Crystal; Symmetry; Functional; V/N [Å3/atom]
Mn4GaAl; Cmmm; GGA-PBEsol; 11.2
GaPbIO6; P312; r2SCAN+rVV10; 13.7
La2Sc2BiSb; I4mm; r²SCAN; 29.5
ZnCd3Te4; P1; bond-order (force field); 40.2
Hf3Ni2Si4; C2/m; GGA-PBEsol; 14.7
BeAg2SiTe3Se; P1; GGA-PBEsol; 25.8
Zr6N5; C2/m; GGA-PBEsol; 12.9
Cd3Zn2Te3Se2; Cm; GGA-PBEsol; 29.0
HgZn2SSe2; I-4m2; SevenNet-l3i5 (machine-learned potential); 24.7
Sr2HgPd4Sb3; P-4m2; GGA-PBEsol; 22.7
LaAu2ZnGa2; P-3m1; r2SCAN+SOC; 19.9
NbS2F2; P-1; PET-MAD-S 1.6+D3(BJ) (machine-learned potential); 16.4
Y3ScGa2Se6; Cm; r²SCAN; 24.3
AsTe; Fm-3m; PET-OMat-S (machine-learned potential); 26.0
SnPb3; I-42d; GGA-PBEsol; 30.2
Hf2S3Se; P-3m1; PET-OMat-S+D3(BJ) (machine-learned potential); 22.3